Calculated properties

AlAgF6 (R-3), on the lattice of RhAgF6 by GGA-PBEsol (remark: doubtful: a missing or small moment may come from starting with too little spin, or none) → density of electronic states g(E) within roughly 0.2 eV on either side of the Fermi level 1.211 states/eV per atom
HgPbSeTe (R3m) by PBEsol0 → calculated smallest direct gap 1.210 eV
FeV2TeS5 (Cm) by r²SCAN+rVV10 → net magnetic moment μ 0.23 μ_B/atom
NbMoCu2Al4 (C222) by HSE (remark: doubtful: it includes the strain energy of another functional's geometry) → relative energy E_rel (reference: P-4m2 ordering) -6.320 meV per atom